formula; symmetry; system; theory; remark; cell volume per atom [Å^3/atom]
La3Bi6SbAs2; C2/m, #12; -1% biaxial strain in the (010) plane; PET-OMat-S (machine-learned potential); doubtful: it relaxed to a cell whose proportions differ from the given one's by over 8%; 29.4